Within transition-state theory on r2SCAN+rVV10, the reaction Si3H8(g) → SiH(SiH3)2* + H* (dissociative adsorption; SiH(SiH3)2 goes to the Ge atom and H to the Si atom) at neighbouring atoms of two dimers in one row (bare Si and bare Ge) on clean silicon (001) surface with a 2×1 reconstruction (2.36 nm² cell) (remark: this method missed its lab check on barriers; a state with two lone dangling bonds may have a lower, spin-polarized form) is found to have a log10 of the rate constant in s⁻¹ from the adsorbed state at 800 °C of 10.4 and a log10 of the rate constant in s⁻¹ from the adsorbed state at 1000 °C of 10.7.
Within transition-state theory on rev-vdW-DF2//r2SCAN+rVV10, the etch step (*Si)SiF3 → *SiF + SiF2(g) (SiF2 leaving) on Si(111):H with one H per top Si (1.15 nm² cell) (remark: r2SCAN+rVV10 missed its lab check on barriers; the products lie above the transition state) is found to have a log10 of the first-order rate constant k (s⁻¹) for crossing the barrier at 25 °C of -20.0, a log10 of the first-order rate constant k (s⁻¹) for crossing the barrier at 250 °C of -5.7 and a log10 of the first-order rate constant k (s⁻¹) for crossing the barrier at 600 °C of 1.9.
The reaction O-H* + (O)2Si(SiCl3)Cl* → (O)3Si(SiCl3)* + HCl (later ligand exchange; following O-H* + Si2Cl6 → O-Si(SiCl3)Cl2* + HCl and then O-H* + O-Si(SiCl3)Cl2* → (O)2Si(SiCl3)Cl* + HCl; the grafted Si is bonded to two O of the surface; SiCl3 = trichlorosilyl) on amorphous SiO2 with 4.1 OH per nm² (1.45 nm² cell) was studied in transition-state theory on rev-vdW-DF2//r2SCAN+rVV10 (remark: r2SCAN+rVV10 missed its lab check on barriers; may be largely strain; one patch of a glass that a learned potential made), where its base-10 logarithm of the barrier-crossing rate constant in s⁻¹ at 100 °C equals -22.6, its base-10 logarithm of the barrier-crossing rate constant in s⁻¹ at 200 °C equals -15.2, its base-10 logarithm of the barrier-crossing rate constant in s⁻¹ at 300 °C equals -10.5 and its base-10 logarithm of the barrier-crossing rate constant in s⁻¹ at 400 °C equals -7.1.